Calculated properties

| Formula | Case | Method | Remark | Core-level Rh 3d5/2 binding energy (from the Fermi level, calibrated to one measured line) [eV] | Core-level Rh 3d5/2 binding-energy shift (relative to the substrate's own line) [eV] | Initial-state part of the Rh 3d5/2 shift (relative to the substrate's own line) [eV] | Final-state (screening) part of the Rh 3d5/2 shift (relative to the substrate's own line) [eV] |
|---|---|---|---|---|---|---|---|
| bare Rh(111) | surface Rh atom (bonded to 9 Rh, and to Mo of the adsorbate; level with the adsorbate-free surface's top heavy atom) beside the adsorbed product of the step MoOCl4 → MoOCl3* + Cl*, coverage 1.01 per nm² | r²SCAN ΔSCF on r²SCAN+rVV10 geometries | its lab check passed, but had no case like this; the product may have lower forms | 307.29 | 0.07 | -0.17 | 0.24 |